Calculated properties

Q: What does r2SCAN meta-GGA give for rhombohedral RuFeNiMgO6 (space group R3)?
A: The magnetic moment is 0.60 μ_B/atom.

Task: estimate the r2SCAN+rVV10 result for rhombohedral ScC3Bi4 (space group R3m).
Answer: magnetic moment 0.00 μ_B/atom

Task: estimate the r2SCAN+rVV10 result for Bi2Cu2O5 (space group Pbcm).
Answer: magnetic moment 0.00 μ_B/atom

Q: What does r2SCAN meta-GGA give for hexagonal silver aluminate (space group P6/mmm)?
A: The magnetic moment is 0.00 μ_B/atom.

Q: What does r2SCAN meta-GGA give for tetragonal Ti2KF7 (space group I4/mmm)?
A: The magnetic moment is 0.00 μ_B/atom.

Q: What does r2SCAN meta-GGA give for SrCrTiO6 (space group P-1)?
A: The magnetic moment is 0.00 μ_B/atom.

Q: What does r2SCAN meta-GGA give for trigonal divanadium nitride (space group P-3m1)?
A: The magnetic moment is 0.00 μ_B/atom.

Task: estimate the r2SCAN+rVV10 result for tetragonal Bi3Pd3Y (space group P4/nmm).
Answer: magnetic moment 0.00 μ_B/atom

Task: estimate the r2SCAN meta-GGA result for triclinic Lu3O4 (space group P-1).
Answer: magnetic moment 0.00 μ_B/atom

Q: What does r2SCAN meta-GGA give for orthorhombic InZn3Si (space group Cmcm)?
A: The magnetic moment is 0.00 μ_B/atom.

Q: What does HSE06+D3 give for monoclinic arsenic trioxide (space group Cc)?
A: The magnetic moment is 0.00 μ_B/atom.

Q: What does r2SCAN meta-GGA give for hexagonal NiEr2As2 (space group P6_3/mmc) (remark: 4f moments left out)?
A: The magnetic moment is 0.00 μ_B/atom.

Task: estimate the r2SCAN+U result for orthorhombic TaFeCuO4F2 (space group Pna2_1).
Answer: magnetic moment 0.00 μ_B/atom

Task: estimate the r2SCAN+rVV10 result for tetragonal ZrAl2S5 (space group I-4m2).
Answer: magnetic moment 0.00 μ_B/atom

Task: estimate the r2SCAN+rVV10 result for CrIr2O7 (space group C2/c).
Answer: magnetic moment 0.21 μ_B/atom

Q: What does r2SCAN meta-GGA give for CsFeSiO4 (space group P63)?
A: The magnetic moment is 0.00 μ_B/atom.

Q: What does r2SCAN meta-GGA give for monoclinic WFeBa3N5 (space group C2/c)?
A: The magnetic moment is 0.00 μ_B/atom.

Task: estimate the HSEsol result for cubic InAgFr2Cl6 (space group Fm-3m).
Answer: magnetic moment 0.00 μ_B/atom

Q: What does r2SCAN meta-GGA give for monoclinic Al2NbTi2 (space group C2/m)?
A: The magnetic moment is 0.00 μ_B/atom.

Task: estimate the r2SCAN meta-GGA result for cubic HfSrF6 (space group Fm-3m).
Answer: magnetic moment 0.00 μ_B/atom

Q: What does r2SCAN+U give for monoclinic Cu3Cs2SbF11 (space group Cm)?
A: The magnetic moment is 0.00 μ_B/atom.

Q: What does r2SCAN meta-GGA give for Mg6As (space group Pmm2)?
A: The magnetic moment is 0.00 μ_B/atom.

Task: estimate the GGA-PBEsol result for ScPt2Ga4 (space group R-3m).
Answer: magnetic moment 0.00 μ_B/atom

Q: What does r2SCAN meta-GGA give for MoSi3 (space group Fddd)?
A: The magnetic moment is 0.00 μ_B/atom.

Task: estimate the r2SCAN meta-GGA result for TiTa3N6 (space group R3).
Answer: magnetic moment 0.00 μ_B/atom

Task: estimate the r2SCAN+rVV10 result for monoclinic Pt3P7 (space group P2_1/c).
Answer: magnetic moment 0.00 μ_B/atom

Task: estimate the HSE06 hybrid DFT result for trigonal Cs2Fe2HfO11P2 (space group P321).
Answer: magnetic moment 0.00 μ_B/atom

Q: What does r2SCAN meta-GGA give for cubic Hg2Pt3Se2 (space group I2_13)?
A: The magnetic moment is 0.00 μ_B/atom.

Task: estimate the r2SCAN meta-GGA result for LaTh4N5 (space group I4/m).
Answer: magnetic moment 0.00 μ_B/atom

Task: estimate the r2SCAN meta-GGA result for tetragonal FeSr2LiN2 (space group P4_2/mmc).
Answer: magnetic moment 0.50 μ_B/atom

Task: estimate the r2SCAN meta-GGA result for cubic MnTaLiH6 (space group F-43m).
Answer: magnetic moment 0.11 μ_B/atom

Q: What does r2SCAN+U give for orthorhombic ferric oxide (space group Cmc2_1)?
A: The magnetic moment is 0.00 μ_B/atom.
In experiments on Fe2O3 (γ (cubic, spinel type), Fd-3m), the saturation moment per atom is 0.478 μB (at saturation).